Simulation summary

With transition-state theory on rev-vdW-DF2//r2SCAN+rVV10 (no better than guessing on published processes), we obtain for the initial uptake of HfCl4 after the inhibitor 2,2,6,6-tetramethyl-3,5-heptanedione (enol) (100 Pa; a full layer wherever it stays) on clean tungsten (110) versus OH-terminated amorphous SiO2 (4.1 OH/nm²) (precursor partial pressure 10 Pa) (remark: this method missed its lab check on sticking probabilities; first steps on ideal surfaces, not a film's selectivity; one patch of a glass that a learned potential made; the slab has a lower form; this approach missed its lab check on selectivity; uptake on SiO2 is rough; uptake on W(110) is rough) a log10 of the uptake rate on W(110) over that on SiO2 (150 °C) of -10.2 and a log10 of the uptake rate on W(110) over that on SiO2 (250 °C) of -8.8.